According to r2SCAN+rVV10, Ag₂Bi₂O₃ in P4/nmm has a net moment of 0.00 μB per atom.

At the r2SCAN+rVV10 level, Bi2ZnFeTe5 in P-1 shows a density of 6.83 g/cm³, an energy above competing phases of 35 meV/atom and a cohesive energy of 2.95 eV/atom.

At the r2SCAN level, ScGaO₂ in P2₁/c shows a density of 4.36 g/cm³, an energy above competing phases of 123 meV/atom, a cohesive energy of 5.87 eV/atom and a states at Fermi level of 0.05 per eV per atom.

At the r2SCAN level, Hf₂MoMn₃ in P6₃/mmc shows a bulk modulus of 119 GPa.

At the PBEsol+DMFT at 600 K with a fixed double counting, paramagnetic level, η-Nb₃Fe₃N (double counting: fixed, bands: pbesol, kelvin: 600) shows a paramagnet's gap by DMFT of 0.0 eV, a mass enhancement by DMFT of 1.80, an electronic heat capacity coefficient γ by DMFT, per formula unit of 28.2 mJ/(mol K²), a paramagnet's largest lasting local moment along one axis by DMFT of 1.03 μB and a largest instantaneous local moment along one axis by DMFT of 2.10 μB.

According to r2SCAN, Rb₄MoS₅ in P2₁ has a volume of 35.9 Å³ per atom.

At the r2SCAN+U level, Mg₇FeV₆O₁₄ in P-1 shows a net moment of 0.00 μB per atom.

In the lab, CdSiAs2 (I-42d) shows an electronic permittivity of 11.6 (in the basal plane). At the r2SCAN level, chalcopyrite CdSiAs₂ shows an electronic permittivity by r2SCAN of 11.40.

According to r2SCAN, Y₂PtO₅ in P4₂/m has a volume of 13.5 Å³ per atom.

According to r2SCAN+U+rVV10, MnSnVO₆ in P2₁/c has a volume of 10.7 Å³ per atom.

According to PET-OMat, harmonic, on a structure that the potential relaxed and DFT didn't, Ga₃CrTe₆ in P-31m has a lowest optical phonon at Γ (negative if imaginary) by a learned potential of 24 cm⁻¹, a highest phonon at Γ without the LO shift by a learned potential of 239 cm⁻¹, a lowest phonon among the waves that double the cell (negative if imaginary) by a learned potential of 6 cm⁻¹, a most imaginary phonon (negative, or 0 if there is none) by a learned potential of 0 cm⁻¹, a top of the phonon spectrum by a learned potential of 240 cm⁻¹ and a mean phonon frequency by a learned potential of 121 cm⁻¹.

According to r2SCAN, the (211) surface of YFe4Si2 in Pnnm has a work function of 3.98 eV.

At the r2SCAN level, the (10-11) surface of AlB2-type ZrB2 in P6/mmm shows a surface energy of 2.94 J/m².

At the r2SCAN level, Y₂MgAl₄TiO₁₂ in Pm shows a volume of 9.6 Å³ per atom.

At the HSE06 level, Fe4AlGeO8 in P21 shows a calculated least direct gap of 1.27 eV.

At the r2SCAN+rVV10 level, Rb2AuBi in Cmcm shows a density of 6.28 g/cm³, an energy above competing phases of -28 meV/atom and a cohesive energy of 2.49 eV/atom.